Relaxed structures from a DFT study of the reaction Ni(CO)4 → Ni(CO)3* + CO (neutral ligand's displacement) on hydroxylated α-Al2O3(0001), with 15.3 bridging OH per nm²

They can include metastable forms and reference structures, such as a clean host or a free molecule. Learned potentials proposed many of the starting structures, and made any amorphous part.

A slab (Al49C4H21NiO88), relaxed in r2SCAN+rVV10 with the first 35 atoms held:
163
Lattice="12.5758 0 0 -6.2879 10.891 0 0 0 25" pbc="T T F"
Al 0.001 0 6
Al 8.085 1.556 6
Al 3.594 3.112 6
Al -0.897 4.668 6
Al 7.187 6.224 6
Al 2.696 7.78 6
Al -1.796 9.335 6
O 11.002 0.59 6.137
O 1.299 1.069 6.137
O 3.871 1.453 6.137
O 6.511 2.146 6.137
O 9.383 2.625 6.137
O -0.621 3.009 6.137
O 2.019 3.702 6.137
O 4.892 4.181 6.137
O 7.464 4.565 6.137
O -2.472 5.258 6.137
O 0.401 5.737 6.137
O 2.972 6.121 6.137
O 5.612 6.814 6.137
O -4.091 7.293 6.137
O -1.519 7.677 6.137
O 1.121 8.369 6.137
O 3.994 8.848 6.137
O 6.565 9.233 6.137
O -3.37 9.925 6.137
O -0.498 10.404 6.137
O 2.074 10.789 6.137
Al 5.391 1.038 7.002
Al 0.899 2.594 7.002
Al 8.984 4.149 7.002
Al 4.492 5.705 7.002
Al 0.001 7.261 7.002
Al -4.491 8.817 7.002
Al 3.594 10.373 7.002
Al 2.695 0.519 7.281
Al 10.78 2.075 7.281
Al 6.289 3.631 7.281
Al 1.797 5.187 7.28
Al -2.694 6.743 7.281
Al 5.39 8.299 7.281
Al 0.899 9.854 7.281
O 4.275 0.065 8.281
O 6.789 0.559 8.278
O 9.597 0.933 8.279
O -0.216 1.621 8.28
O 2.297 2.115 8.278
O 5.106 2.489 8.279
O 7.868 3.177 8.28
O 10.382 3.671 8.278
O 0.615 4.045 8.278
O 3.377 4.733 8.28
O 5.89 5.226 8.278
O 8.699 5.6 8.279
O -1.115 6.289 8.279
O 1.399 6.783 8.277
O 4.208 7.156 8.278
O 6.97 7.845 8.28
O -3.092 8.339 8.278
O -0.283 8.712 8.279
O 2.479 9.401 8.28
O 4.992 9.894 8.278
O -4.775 10.268 8.279
Al -0.897 4.667 9.149
Al 8.086 1.555 9.152
Al 3.595 3.11 9.15
Al 7.187 6.222 9.151
Al 2.696 7.778 9.151
Al -1.795 9.334 9.152
Al -6.287 10.889 9.151
Al 5.388 1.037 9.612
Al 0.896 2.593 9.611
Al 8.98 4.15 9.611
Al 4.49 5.706 9.61
Al -0.003 7.264 9.61
Al -4.493 8.818 9.611
Al 3.59 10.374 9.611
O 8.36 0.121 10.464
O 11.186 0.478 10.467
O 1.112 0.964 10.466
O 3.868 1.677 10.463
O 6.694 2.034 10.468
O 9.197 2.521 10.466
O -0.621 3.233 10.464
O 2.202 3.589 10.469
O 4.704 4.076 10.466
O 7.462 4.788 10.463
O -2.289 5.145 10.466
O 0.214 5.634 10.462
O 2.971 6.344 10.462
O 5.798 6.702 10.464
O 8.299 7.188 10.466
O -1.522 7.9 10.462
O 1.305 8.257 10.469
O 3.807 8.744 10.466
O 6.564 9.456 10.463
O -3.188 9.813 10.469
O -0.685 10.299 10.467
Al 2.695 0.517 11.387
Al 10.781 2.074 11.386
Al 6.29 3.629 11.387
Al 1.797 5.185 11.379
Al -2.695 6.741 11.386
Al 5.392 8.297 11.385
Al 0.899 9.853 11.389
Al 12.553 0.02 11.723
Al 8.063 1.576 11.724
Al 3.572 3.13 11.722
Al -0.92 4.687 11.717
Al 7.164 6.244 11.721
Al 2.676 7.802 11.722
Al -1.819 9.355 11.724
O 6.937 0.443 12.609
H 4.822 0.599 12.649
O 9.604 1.1 12.568
O -0.425 1.542 12.626
O 2.446 2 12.609
O 5.113 2.655 12.568
O 7.66 3.097 12.629
O -2.042 3.556 12.612
O 0.62 4.224 12.576
O 3.174 4.655 12.627
O 6.034 5.113 12.603
H 3.933 5.265 12.631
O 8.704 5.766 12.568
O -1.321 6.208 12.623
O 1.555 6.666 12.613
H -0.576 6.833 12.639
O 4.218 7.321 12.561
O 6.763 7.764 12.628
O -2.941 8.221 12.612
O -0.276 8.876 12.563
O 2.272 9.32 12.631
O 5.14 9.778 12.607
O -4.77 10.437 12.571
O -2.22 10.877 12.628
H 0.331 2.152 12.659
H 8.41 3.715 12.654
H 7.515 8.379 12.653
H 3.025 9.935 12.653
H 7.325 0.156 13.439
H 2.835 1.706 13.436
H -1.636 3.264 13.432
H 6.406 4.845 13.446
H 1.969 6.363 13.424
H -2.545 7.941 13.441
H 5.529 9.494 13.437
H 9.775 1.356 13.473
H 5.291 2.905 13.473
H 0.764 4.569 13.459
H 8.869 6.03 13.473
H 4.413 7.545 13.469
H -0.111 9.104 13.477
H -4.612 10.702 13.476
O 4.341 5.825 15.404
O -0.338 7.257 15.398
O 1.017 2.392 15.456
C 0.4 6.423 15.635
C 1.209 3.489 15.687
C 3.259 5.574 15.654
Ni 1.585 5.181 16.181
C 1.549 5.23 17.974
O 1.528 5.263 19.111

A slab (Al49C4H21NiO88), relaxed in r2SCAN+rVV10 with the first 35 atoms held:
163
Lattice="12.5758 0 0 -6.2879 10.891 0 0 0 25" pbc="T T F"
Al 0.001 0 6
Al 8.085 1.556 6
Al 3.594 3.112 6
Al -0.897 4.668 6
Al 7.187 6.224 6
Al 2.696 7.78 6
Al -1.796 9.335 6
O 11.002 0.59 6.137
O 1.299 1.069 6.137
O 3.871 1.453 6.137
O 6.511 2.146 6.137
O 9.383 2.625 6.137
O -0.621 3.009 6.137
O 2.019 3.702 6.137
O 4.892 4.181 6.137
O 7.464 4.565 6.137
O -2.472 5.258 6.137
O 0.401 5.737 6.137
O 2.972 6.121 6.137
O 5.612 6.814 6.137
O -4.091 7.293 6.137
O -1.519 7.677 6.137
O 1.121 8.369 6.137
O 3.994 8.848 6.137
O 6.565 9.233 6.137
O -3.37 9.925 6.137
O -0.498 10.404 6.137
O 2.074 10.789 6.137
Al 5.391 1.038 7.002
Al 0.899 2.594 7.002
Al 8.984 4.149 7.002
Al 4.492 5.705 7.002
Al 0.001 7.261 7.002
Al -4.491 8.817 7.002
Al 3.594 10.373 7.002
Al 2.696 0.519 7.281
Al 10.78 2.075 7.28
Al 6.289 3.631 7.281
Al 1.798 5.187 7.281
Al -2.694 6.743 7.281
Al 5.39 8.298 7.281
Al 0.899 9.854 7.28
O 4.275 0.065 8.28
O 6.789 0.559 8.277
O 9.598 0.933 8.278
O -0.216 1.621 8.28
O 2.297 2.115 8.278
O 5.106 2.489 8.279
O 7.868 3.177 8.28
O 10.382 3.671 8.277
O 0.616 4.045 8.278
O 3.377 4.732 8.281
O 5.89 5.227 8.278
O 8.699 5.601 8.279
O -1.115 6.289 8.28
O 1.399 6.783 8.277
O 4.208 7.156 8.278
O 6.97 7.845 8.281
O -3.093 8.338 8.278
O -0.284 8.712 8.279
O 2.479 9.4 8.28
O 4.992 9.894 8.278
O -4.775 10.268 8.279
Al 8.085 1.555 9.149
Al -0.896 4.666 9.149
Al 2.696 7.777 9.149
Al 3.595 3.11 9.152
Al 7.187 6.222 9.152
Al -1.796 9.334 9.151
Al -6.286 10.889 9.151
Al 5.387 1.038 9.611
Al 0.898 2.594 9.611
Al 8.98 4.151 9.611
Al 4.489 5.706 9.612
Al -0.003 7.262 9.611
Al -4.494 8.817 9.612
Al 3.591 10.373 9.61
O 8.361 0.121 10.463
O 11.185 0.477 10.467
O 1.112 0.965 10.467
O 3.868 1.677 10.463
O 6.695 2.033 10.466
O 9.197 2.521 10.465
O -0.622 3.232 10.461
O 2.203 3.59 10.471
O 4.705 4.076 10.467
O 7.461 4.788 10.463
O -2.287 5.144 10.468
O 0.215 5.632 10.464
O 2.97 6.344 10.461
O 5.796 6.701 10.469
O 8.298 7.187 10.467
O -1.521 7.9 10.464
O 1.305 8.258 10.465
O 3.808 8.744 10.465
O 6.563 9.456 10.465
O -3.188 9.813 10.469
O -0.685 10.299 10.466
Al 2.696 0.517 11.388
Al 10.779 2.073 11.379
Al 6.29 3.63 11.386
Al 1.799 5.186 11.388
Al -2.694 6.74 11.389
Al 5.391 8.296 11.39
Al 0.899 9.853 11.385
Al 12.553 0.019 11.722
Al 8.063 1.576 11.72
Al 3.572 3.133 11.725
Al -0.919 4.688 11.717
Al 7.166 6.243 11.725
Al 2.673 7.801 11.718
Al -1.819 9.354 11.722
O 6.939 0.443 12.61
H 4.825 0.6 12.644
O 9.605 1.101 12.566
O -0.424 1.547 12.623
O 2.45 2 12.612
H 0.334 2.157 12.631
O 5.116 2.651 12.562
O 7.661 3.096 12.627
O -2.038 3.554 12.616
O 0.62 4.211 12.569
O 3.17 4.652 12.634
O 6.039 5.111 12.609
O 8.709 5.763 12.565
O -1.315 6.209 12.627
O 1.549 6.668 12.604
H -0.564 6.827 12.642
O 4.212 7.323 12.568
O 6.763 7.765 12.629
O -2.945 8.222 12.607
O -0.277 8.878 12.566
O 2.271 9.32 12.627
O 5.141 9.78 12.611
O -4.771 10.442 12.575
O -2.216 10.877 12.625
H 8.411 3.715 12.651
H 3.924 5.266 12.656
H 7.517 8.378 12.654
H 3.025 9.933 12.65
H 7.341 0.151 13.432
H 2.846 1.705 13.435
H -1.607 3.237 13.414
H 6.425 4.831 13.442
H 1.966 6.399 13.425
H -2.57 7.941 13.444
H 5.537 9.493 13.437
H 9.766 1.371 13.47
H 5.301 2.884 13.471
H 0.759 4.493 13.475
H 8.888 5.981 13.479
H 4.372 7.573 13.477
H -0.109 9.136 13.472
H -4.622 10.721 13.478
O 1.027 1.613 15.377
O -2.416 5.3 15.45
C 0.684 2.664 15.649
C -1.379 4.901 15.691
O 2.343 6.248 15.692
C 1.518 5.484 15.881
Ni 0.225 4.299 16.256
C 0.113 4.156 18.041
O 0.048 4.069 19.174

A slab (Al49C4H21NiO88), relaxed in r2SCAN+rVV10 with the first 35 atoms held:
163
Lattice="12.5758 0 0 -6.2879 10.891 0 0 0 25" pbc="T T F"
Al 0.001 0 6
Al 8.085 1.556 6
Al 3.594 3.112 6
Al -0.897 4.668 6
Al 7.187 6.224 6
Al 2.696 7.78 6
Al -1.796 9.335 6
O 11.002 0.59 6.137
O 1.299 1.069 6.137
O 3.871 1.453 6.137
O 6.511 2.146 6.137
O 9.383 2.625 6.137
O -0.621 3.009 6.137
O 2.019 3.702 6.137
O 4.892 4.181 6.137
O 7.464 4.565 6.137
O -2.472 5.258 6.137
O 0.401 5.737 6.137
O 2.972 6.121 6.137
O 5.612 6.814 6.137
O -4.091 7.293 6.137
O -1.519 7.677 6.137
O 1.121 8.369 6.137
O 3.994 8.848 6.137
O 6.565 9.233 6.137
O -3.37 9.925 6.137
O -0.498 10.404 6.137
O 2.074 10.789 6.137
Al 5.391 1.038 7.002
Al 0.899 2.594 7.002
Al 8.984 4.149 7.002
Al 4.492 5.705 7.002
Al 0.001 7.261 7.002
Al -4.491 8.817 7.002
Al 3.594 10.373 7.002
Al 2.695 0.519 7.281
Al 10.78 2.075 7.281
Al 6.289 3.631 7.281
Al 1.797 5.187 7.281
Al -2.694 6.743 7.281
Al 5.39 8.298 7.281
Al 0.899 9.854 7.281
O 4.275 0.065 8.28
O 6.788 0.559 8.278
O 9.597 0.933 8.279
O -0.216 1.621 8.28
O 2.297 2.115 8.278
O 5.106 2.489 8.279
O 7.868 3.177 8.28
O 10.382 3.671 8.277
O 0.615 4.045 8.279
O 3.377 4.733 8.281
O 5.89 5.227 8.278
O 8.699 5.601 8.278
O -1.114 6.289 8.28
O 1.399 6.783 8.278
O 4.208 7.156 8.278
O 6.97 7.845 8.28
O -3.092 8.339 8.278
O -0.283 8.712 8.279
O 2.478 9.4 8.28
O 4.992 9.894 8.278
O -4.775 10.268 8.279
Al -0.897 4.666 9.15
Al 2.696 7.778 9.15
Al 0.001 -0.001 9.15
Al 8.086 1.554 9.151
Al 3.594 3.11 9.151
Al 7.188 6.222 9.151
Al -1.795 9.334 9.151
Al 5.387 1.038 9.611
Al 0.895 2.594 9.611
Al 8.98 4.15 9.612
Al 4.49 5.705 9.61
Al -0.003 7.262 9.611
Al -4.494 8.817 9.611
Al 3.59 10.374 9.611
O 8.36 0.121 10.463
O 11.186 0.478 10.467
O 1.112 0.965 10.466
O 3.868 1.676 10.463
O 6.694 2.033 10.467
O 9.197 2.52 10.466
O -0.624 3.233 10.463
O 2.202 3.589 10.469
O 4.704 4.076 10.466
O 7.461 4.788 10.463
O -2.288 5.146 10.466
O 0.214 5.633 10.465
O 2.971 6.344 10.464
O 5.797 6.701 10.466
O 8.298 7.188 10.466
O -1.521 7.901 10.463
O 1.304 8.256 10.469
O 3.807 8.743 10.465
O 6.564 9.456 10.463
O -3.187 9.813 10.468
O -0.685 10.3 10.466
Al 2.695 0.517 11.387
Al 10.78 2.073 11.389
Al 6.289 3.629 11.388
Al 1.796 5.185 11.385
Al -2.694 6.741 11.386
Al 5.392 8.297 11.383
Al 0.9 9.853 11.386
Al 12.553 0.02 11.722
Al 8.062 1.577 11.723
Al 3.572 3.13 11.722
Al -0.921 4.688 11.72
Al 7.165 6.243 11.723
Al 2.673 7.8 11.72
Al -1.819 9.355 11.722
O 6.938 0.442 12.611
H 4.822 0.601 12.649
O 9.603 1.099 12.568
O -0.424 1.54 12.629
O 2.45 1.999 12.615
O 5.113 2.656 12.567
O 7.661 3.098 12.627
O -2.045 3.556 12.608
H 8.414 3.713 12.649
O 0.621 4.211 12.565
O 3.173 4.655 12.627
O 6.038 5.112 12.606
H 3.93 5.267 12.63
O 8.707 5.766 12.565
O -1.321 6.21 12.625
O 1.557 6.664 12.619
O 4.216 7.32 12.566
O 6.761 7.764 12.629
O -2.944 8.223 12.609
O -0.278 8.877 12.569
O 2.27 9.32 12.625
O 5.137 9.778 12.605
O -4.77 10.435 12.568
O -2.219 10.877 12.628
H 0.329 2.156 12.652
H -0.57 6.826 12.651
H 7.513 8.38 12.653
H 3.023 9.934 12.653
H 7.338 0.16 13.437
H 2.859 1.705 13.433
H -1.656 3.28 13.442
H 6.419 4.822 13.438
H 1.99 6.37 13.426
H -2.551 7.936 13.436
H 5.517 9.507 13.444
H 9.774 1.349 13.475
H 5.278 2.915 13.474
H 0.765 4.485 13.469
H 8.879 6.013 13.473
H 4.405 7.595 13.462
H -0.116 9.151 13.472
H -4.605 10.698 13.473
O 4.72 4.299 15.35
O 3.43 8.99 15.543
O 0.013 5.422 15.645
C 3.936 5.065 15.66
C 3.137 7.922 15.807
C 1.074 5.762 15.883
Ni 2.747 6.242 16.321
C 2.889 6.182 18.108
O 2.973 6.143 19.242

A slab (Al49C4H21NiO88), relaxed in r2SCAN+rVV10 with the first 35 atoms held:
163
Lattice="12.5758 0 0 -6.2879 10.891 0 0 0 25" pbc="T T F"
Al 0.001 0 6
Al 8.085 1.556 6
Al 3.594 3.112 6
Al -0.897 4.668 6
Al 7.187 6.224 6
Al 2.696 7.78 6
Al -1.796 9.335 6
O 11.002 0.59 6.137
O 1.299 1.069 6.137
O 3.871 1.453 6.137
O 6.511 2.146 6.137
O 9.383 2.625 6.137
O -0.621 3.009 6.137
O 2.019 3.702 6.137
O 4.892 4.181 6.137
O 7.464 4.565 6.137
O -2.472 5.258 6.137
O 0.401 5.737 6.137
O 2.972 6.121 6.137
O 5.612 6.814 6.137
O -4.091 7.293 6.137
O -1.519 7.677 6.137
O 1.121 8.369 6.137
O 3.994 8.848 6.137
O 6.565 9.233 6.137
O -3.37 9.925 6.137
O -0.498 10.404 6.137
O 2.074 10.788 6.137
Al 5.39 1.038 7.002
Al 0.899 2.594 7.002
Al 8.984 4.149 7.002
Al 4.492 5.705 7.002
Al 0.001 7.261 7.002
Al -4.49 8.817 7.002
Al 3.594 10.373 7.002
Al 2.695 0.519 7.281
Al 10.78 2.075 7.281
Al 6.289 3.631 7.281
Al 1.797 5.187 7.28
Al -2.694 6.743 7.281
Al 5.391 8.299 7.281
Al 0.899 9.854 7.281
O 4.275 0.065 8.281
O 6.788 0.559 8.278
O 9.597 0.933 8.279
O -0.216 1.621 8.281
O 2.297 2.115 8.278
O 5.106 2.489 8.278
O 7.868 3.177 8.281
O 10.382 3.671 8.278
O 0.615 4.045 8.279
O 3.377 4.733 8.28
O 5.89 5.227 8.278
O 8.699 5.6 8.279
O -1.115 6.289 8.28
O 1.399 6.783 8.277
O 4.209 7.156 8.278
O 6.97 7.845 8.281
O -3.092 8.339 8.279
O -0.284 8.712 8.279
O 2.479 9.4 8.28
O 4.992 9.894 8.278
O -4.775 10.268 8.279
Al 3.595 3.11 9.15
Al 2.697 7.778 9.149
Al 8.085 1.555 9.152
Al -0.897 4.667 9.15
Al 7.188 6.222 9.152
Al -1.795 9.334 9.152
Al -6.287 10.889 9.151
Al 5.388 1.037 9.612
Al 0.895 2.593 9.61
Al 8.98 4.15 9.612
Al 4.491 5.706 9.61
Al -0.003 7.264 9.61
Al -4.493 8.818 9.612
Al 3.59 10.374 9.612
O 8.359 0.12 10.464
O 11.186 0.478 10.467
O 1.113 0.966 10.467
O 3.868 1.676 10.464
O 6.693 2.033 10.469
O 9.195 2.519 10.464
O -0.622 3.233 10.463
O 2.202 3.588 10.467
O 4.705 4.076 10.465
O 7.461 4.789 10.465
O -2.288 5.147 10.467
O 0.213 5.634 10.464
O 2.972 6.345 10.459
O 5.796 6.702 10.469
O 8.298 7.188 10.467
O -1.523 7.898 10.463
O 1.306 8.256 10.467
O 3.808 8.745 10.466
O 6.564 9.457 10.464
O -3.187 9.813 10.47
O -0.685 10.298 10.466
Al 2.696 0.517 11.386
Al 10.779 2.074 11.386
Al 6.289 3.629 11.389
Al 1.797 5.186 11.375
Al -2.694 6.74 11.388
Al 5.392 8.298 11.386
Al 0.899 9.853 11.389
Al 12.554 0.022 11.721
Al 8.062 1.576 11.725
Al 3.571 3.131 11.72
Al -0.92 4.685 11.722
Al 7.164 6.244 11.723
Al 2.674 7.802 11.719
Al -1.818 9.355 11.725
O 6.934 0.443 12.607
H 4.828 0.595 12.65
O 9.604 1.099 12.568
O -0.424 1.543 12.626
O 2.455 1.999 12.623
O 5.11 2.66 12.571
O 7.661 3.098 12.628
O -2.053 3.556 12.597
H 8.416 3.711 12.649
O 0.624 4.213 12.569
O 3.171 4.661 12.615
O 6.037 5.113 12.61
H 3.93 5.27 12.632
O 8.705 5.769 12.57
O -1.318 6.206 12.634
O 1.558 6.662 12.613
H -0.569 6.827 12.644
O 4.213 7.324 12.571
O 6.764 7.766 12.629
O -2.94 8.221 12.613
O -0.275 8.874 12.56
O 2.271 9.32 12.629
O 5.144 9.779 12.611
O -4.769 10.439 12.572
O -2.218 10.877 12.629
H 0.325 2.162 12.654
H 7.517 8.381 12.65
H 3.021 9.939 12.652
H 7.31 0.16 13.443
H 2.887 1.693 13.425
H -1.695 3.27 13.439
H 6.424 4.826 13.44
H 2.002 6.343 13.403
H -2.542 7.939 13.44
H 5.547 9.494 13.434
H 9.78 1.345 13.476
H 5.265 2.922 13.478
H 0.787 4.512 13.465
H 8.865 6.036 13.475
H 4.375 7.604 13.471
H -0.091 9.081 13.476
H -4.611 10.716 13.474
O 0.285 7.578 15.412
O 3.775 3.856 15.461
O -0.997 2.964 15.55
C 2.741 4.288 15.659
C 0.635 6.523 15.654
C -0.158 3.702 15.774
Ni 1.124 4.879 16.208
C 1.231 4.969 17.996
O 1.289 5.024 19.131

A slab (Al49C3H21NiO87), relaxed in r2SCAN+rVV10 with the first 35 atoms held:
161
Lattice="12.5758 0 0 -6.2879 10.891 0 0 0 25" pbc="T T F"
Al 0.001 0 6
Al 8.085 1.556 6
Al 3.594 3.112 6
Al -0.897 4.668 6
Al 7.187 6.224 6
Al 2.696 7.78 6
Al -1.796 9.335 6
O 11.002 0.59 6.137
O 1.299 1.069 6.137
O 3.871 1.453 6.137
O 6.511 2.146 6.137
O 9.383 2.625 6.137
O -0.621 3.009 6.137
O 2.019 3.702 6.137
O 4.892 4.181 6.137
O 7.464 4.565 6.137
O -2.472 5.258 6.137
O 0.401 5.737 6.137
O 2.972 6.121 6.137
O 5.612 6.814 6.137
O -4.091 7.293 6.137
O -1.519 7.677 6.137
O 1.121 8.369 6.137
O 3.994 8.848 6.137
O 6.565 9.233 6.137
O -3.37 9.925 6.137
O -0.498 10.404 6.137
O 2.074 10.789 6.137
Al 5.391 1.038 7.002
Al 0.899 2.594 7.002
Al 8.984 4.149 7.002
Al 4.492 5.705 7.002
Al 0.001 7.261 7.002
Al -4.491 8.817 7.002
Al 3.594 10.373 7.002
Al 2.695 0.519 7.282
Al 10.78 2.075 7.281
Al 6.29 3.631 7.28
Al 1.797 5.187 7.28
Al -2.695 6.743 7.28
Al 5.39 8.299 7.281
Al 0.899 9.855 7.28
O 4.275 0.067 8.28
O 6.789 0.559 8.276
O 9.598 0.932 8.278
O -0.215 1.622 8.281
O 2.297 2.119 8.282
O 5.107 2.491 8.28
O 7.87 3.176 8.279
O 10.383 3.67 8.276
O 0.618 4.044 8.282
O 3.377 4.731 8.283
O 5.889 5.225 8.28
O 8.699 5.6 8.277
O -1.116 6.289 8.277
O 1.4 6.782 8.277
O 4.206 7.154 8.28
O 6.969 7.844 8.28
O -3.093 8.339 8.277
O -0.285 8.712 8.277
O 2.48 9.4 8.278
O 4.992 9.893 8.278
O -4.775 10.269 8.278
Al 3.597 3.11 9.15
Al -0.899 4.667 9.148
Al 2.694 7.78 9.149
Al 0.001 -0.001 9.152
Al 8.087 1.553 9.151
Al 7.189 6.222 9.151
Al -1.797 9.334 9.151
Al 5.391 1.036 9.611
Al 0.896 2.595 9.615
Al 8.98 4.147 9.611
Al 4.491 5.707 9.61
Al -0.006 7.266 9.608
Al -4.495 8.816 9.612
Al 3.592 10.372 9.613
O 8.36 0.118 10.462
O 11.187 0.477 10.466
O 1.114 0.966 10.467
O 3.866 1.677 10.458
O 6.698 2.033 10.461
O 9.199 2.518 10.465
O -0.622 3.233 10.465
O 2.207 3.598 10.491
O 4.699 4.08 10.481
O 7.462 4.787 10.459
O -2.291 5.144 10.464
O 0.206 5.632 10.453
O 2.971 6.331 10.47
O 5.796 6.7 10.466
O 8.298 7.186 10.464
O -1.523 7.9 10.461
O 1.307 8.258 10.458
O 3.808 8.737 10.464
O 6.564 9.456 10.464
O -3.188 9.813 10.466
O -0.685 10.298 10.465
Al 2.694 0.513 11.385
Al 10.781 2.071 11.392
Al 6.3 3.628 11.387
Al 1.772 5.196 11.373
Al -2.695 6.741 11.389
Al 5.394 8.295 11.391
Al 0.9 9.85 11.388
Al 12.553 0.018 11.725
Al 8.066 1.572 11.722
Al 3.585 3.116 11.72
Al -0.928 4.685 11.718
Al 7.166 6.243 11.723
Al 2.676 7.801 11.72
Al -1.819 9.352 11.723
O 5.127 2.643 12.548
O 6.936 0.443 12.606
H 4.83 0.592 12.636
O 9.605 1.096 12.566
O -0.426 1.539 12.626
O 2.461 2.001 12.616
O 7.663 3.094 12.623
O -2.045 3.554 12.609
O 0.623 4.228 12.568
O 6.041 5.109 12.604
H 3.966 5.288 12.604
O 8.706 5.765 12.564
O -1.322 6.208 12.621
O 1.53 6.669 12.567
H -0.572 6.828 12.636
O 4.214 7.31 12.562
O 6.761 7.762 12.626
O -2.948 8.223 12.604
O -0.277 8.877 12.565
O 2.27 9.316 12.625
O 5.135 9.775 12.603
O -4.769 10.442 12.571
O -2.218 10.877 12.621
H 0.326 2.152 12.667
H 8.417 3.707 12.656
O 3.215 4.663 12.687
H 7.513 8.378 12.657
H 3.022 9.931 12.656
H 7.312 0.167 13.445
H 2.869 1.686 13.426
H -1.668 3.279 13.449
H 6.424 4.828 13.439
H -2.577 7.949 13.446
H 9.777 1.334 13.477
H 5.34 2.797 13.468
H 0.745 4.531 13.472
H 8.874 5.996 13.477
H 1.821 6.431 13.454
H 4.384 7.526 13.479
H -0.104 9.113 13.476
H 5.495 9.505 13.451
H -4.616 10.698 13.48
Ni 3.077 4.617 14.803
C 1.933 3.333 15.246
C 4.724 4.285 15.349
C 2.63 6.196 15.467
O 1.238 2.519 15.654
O 5.769 4.1 15.785
O 2.412 7.14 16.082

A slab (Al49C3H21NiO87, net moment 2 μB), relaxed in r2SCAN+rVV10 with the first 35 atoms held:
161
Lattice="12.5758 0 0 -6.2879 10.891 0 0 0 25" pbc="T T F"
Al 0.001 0 6
Al 8.085 1.556 6
Al 3.594 3.112 6
Al -0.897 4.668 6
Al 7.187 6.224 6
Al 2.696 7.78 6
Al -1.796 9.335 6
O 11.002 0.59 6.137
O 1.299 1.069 6.137
O 3.871 1.453 6.137
O 6.511 2.146 6.137
O 9.383 2.625 6.137
O -0.621 3.009 6.137
O 2.019 3.702 6.137
O 4.892 4.181 6.137
O 7.464 4.565 6.137
O -2.472 5.258 6.137
O 0.401 5.737 6.137
O 2.972 6.121 6.137
O 5.612 6.814 6.137
O -4.091 7.293 6.137
O -1.519 7.677 6.137
O 1.121 8.369 6.137
O 3.994 8.848 6.137
O 6.565 9.233 6.137
O -3.37 9.925 6.137
O -0.498 10.404 6.137
O 2.074 10.789 6.137
Al 5.391 1.038 7.002
Al 0.899 2.594 7.002
Al 8.984 4.149 7.002
Al 4.492 5.705 7.002
Al 0.001 7.261 7.002
Al -4.491 8.817 7.002
Al 3.594 10.373 7.002
Al 2.695 0.518 7.281
Al 10.78 2.074 7.281
Al 6.29 3.631 7.28
Al 1.797 5.187 7.28
Al -2.695 6.743 7.28
Al 5.391 8.299 7.282
Al 0.899 9.855 7.28
O 4.276 0.067 8.28
O 6.789 0.559 8.277
O 9.599 0.932 8.278
O -0.215 1.621 8.28
O 2.297 2.119 8.283
O 5.107 2.491 8.28
O 7.869 3.176 8.278
O 10.382 3.67 8.275
O 0.618 4.044 8.282
O 3.376 4.732 8.283
O 5.888 5.225 8.279
O 8.699 5.6 8.276
O -1.115 6.289 8.276
O 1.401 6.781 8.278
O 4.205 7.154 8.282
O 6.969 7.844 8.28
O -3.093 8.339 8.277
O -0.284 8.712 8.278
O 2.48 9.4 8.279
O 4.992 9.893 8.279
O -4.775 10.269 8.279
Al 3.597 3.111 9.146
Al -0.9 4.667 9.148
Al 0.001 -0.001 9.152
Al 8.088 1.553 9.151
Al 7.189 6.221 9.15
Al 2.693 7.78 9.15
Al -1.797 9.334 9.152
Al 5.392 1.035 9.611
Al 0.896 2.597 9.615
Al 8.98 4.147 9.611
Al 4.491 5.708 9.611
Al -0.006 7.266 9.608
Al -4.494 8.817 9.612
Al 3.592 10.371 9.613
O 8.361 0.117 10.463
O 11.187 0.476 10.467
O 1.115 0.968 10.469
O 3.866 1.676 10.458
O 6.697 2.033 10.462
O 9.198 2.517 10.463
O -0.626 3.231 10.459
O 2.211 3.599 10.491
O 4.699 4.082 10.481
O 7.462 4.787 10.457
O -2.291 5.144 10.463
O 0.205 5.632 10.452
O 2.972 6.328 10.479
O 5.796 6.702 10.466
O 8.299 7.186 10.463
O -1.523 7.901 10.461
O 1.309 8.257 10.459
O 3.81 8.736 10.466
O 6.565 9.458 10.463
O -3.187 9.814 10.466
O -0.684 10.297 10.465
Al 2.695 0.513 11.386
Al 10.78 2.071 11.39
Al 6.301 3.626 11.389
Al 1.766 5.194 11.377
Al -2.695 6.74 11.391
Al 5.396 8.295 11.391
Al 0.901 9.849 11.391
Al 12.553 0.02 11.726
Al 8.065 1.572 11.723
Al 3.59 3.111 11.71
Al -0.928 4.684 11.718
Al 7.168 6.244 11.719
Al 2.682 7.8 11.721
Al -1.818 9.354 11.724
O 0.624 4.216 12.547
O 6.936 0.441 12.602
H 4.825 0.599 12.647
O 9.605 1.095 12.566
O -0.425 1.541 12.627
O 2.461 2.01 12.624
O 5.126 2.646 12.553
O 7.668 3.096 12.621
O -2.048 3.554 12.605
H 8.425 3.706 12.649
O 6.046 5.108 12.6
H 3.965 5.281 12.648
O 8.704 5.767 12.566
O -1.323 6.207 12.619
O 1.535 6.669 12.567
H -0.575 6.827 12.642
O 4.216 7.308 12.572
O 6.764 7.764 12.622
O -2.948 8.225 12.604
O -0.277 8.877 12.566
O 2.272 9.314 12.627
O 5.139 9.774 12.607
O -4.767 10.443 12.569
O -2.219 10.88 12.622
H 0.324 2.159 12.656
O 3.218 4.65 12.72
H 7.519 8.376 12.652
H 3.021 9.934 12.659
H 7.299 0.175 13.45
H 2.868 1.69 13.435
H 6.452 4.827 13.425
H -2.582 7.95 13.448
H 5.514 9.5 13.447
H 9.773 1.34 13.476
H 5.266 2.896 13.471
H -1.677 3.288 13.45
H 0.759 4.452 13.474
H 8.87 5.995 13.481
H 1.781 6.461 13.47
H 4.382 7.557 13.481
H -0.109 9.113 13.478
H -4.601 10.681 13.481
Ni 3.066 4.23 14.773
C 4.836 4.493 15.193
C 1.561 5.192 15.278
O 5.761 4.886 15.761
C 2.793 2.919 15.985
O 0.95 5.856 16.002
O 2.629 2.12 16.789
